Computed values

With DFT-r2SCAN, we obtain for rhombohedral potassium lanthanum oxide KLaO₂ (0001) (R3̄m) an ionization energy of 1.82 eV.
With DFT-r2SCAN, we obtain for the (0001) surface of RbAc5P4Te2 (P-3m1) an ionization energy of 1.91 eV.
Calculations on orthorhombic LaO₃V (001) with DFT-r2SCAN yield an ionization energy of 3.58 eV.
With DFT-r2SCAN, we obtain for rock-salt CaSe (100) (Fm3̄m) an ionization energy of 4.99 eV.
With r²SCAN+rVV10, we obtain for tetragonal CuGeSbTe (001) (P4̄2₁m) an ionization energy of 5.01 eV.
Calculations on trigonal aluminum chromium oxide Al₂Cr₄O₉ (011̄2) (P3̄c1) with DFT-r2SCAN yield an ionization energy of 5.16 eV.
Calculations on the (001) surface of ZnGaAlGeN4 (P21) with DFT-r2SCAN yield an ionization energy of 6.07 eV.
With DFT-r2SCAN, we obtain for orthorhombic Ca₄SiTe₂ (101) (Pnma) an ionization energy of 3.16 eV.
With r²SCAN+rVV10, we obtain for orthorhombic zinc gallium tin nitride ZnGa₂SnN₄ (110) (Pmn2₁) an ionization energy of 5.96 eV.
With r²SCAN+rVV10, we obtain for the (010) surface of MgAlSbTe (Pmn21) an ionization energy of 4.99 eV.
With DFT-r2SCAN, we obtain for orthorhombic Ge₂In₂S₅ (010) (Pna2₁) an ionization energy of 5.78 eV.
Calculations on orthorhombic calcium cadmium oxide Ca₂CdO₃ (010) (Fddd) with DFT-r2SCAN yield an ionization energy of 4.52 eV.
Calculations on tetragonal ordered Mg₀.₅Zn₀.₅S (112) (P4̄m2) with DFT-r2SCAN yield an ionization energy of 6.50 eV.
With r²SCAN+U+rVV10, we obtain for monoclinic MnHPO₃·H₂O (010) (Cc) an ionization energy of 5.71 eV.
With r²SCAN+rVV10, we obtain for tetragonal LaOSbZn (102) (P4/nmm) an ionization energy of 3.50 eV.
Calculations on orthorhombic FK₂RbSe (100) (Pna2₁) with DFT-r2SCAN yield an ionization energy of 2.42 eV.
Calculations on rhombohedral scandium indium telluride ScInTe₂ (0001) (R3̄m) with DFT-r2SCAN yield an ionization energy of 3.65 eV.
Calculations on rhombohedral copper beryllium aluminum oxide CuBe₃AlO₅ (011̄2) (R3̄m) with DFT-r2SCAN yield an ionization energy of 3.53 eV.
Calculations on orthorhombic MgPo₄Y₂ (100) (Pnma) with r²SCAN+rVV10 yield an ionization energy of 5.59 eV.
Calculations on rhombohedral As₆K₁₄OZn₃ (0001) (R3̄) with r²SCAN+rVV10 yield an ionization energy of 2.30 eV.
With r²SCAN+U, we obtain for monoclinic ordered W₀.₅Mo₀.₅O₃ (102) (P2₁) an ionization energy of 9.00 eV.
With DFT-r2SCAN, we obtain for tetragonal strontium chromium tungsten oxide Sr₂CrWO₆ (100) (I4/m) an ionization energy of 4.36 eV.
With DFT-r2SCAN, we obtain for rhombohedral ordered Hg₀.₅Cd₀.₅O (011̄2) (R3̄m) an ionization energy of 5.34 eV.
Calculations on cubic silver niobium sulfide Ag₃NbS₄ (100) (P4̄3m) with DFT-r2SCAN yield an ionization energy of 4.68 eV.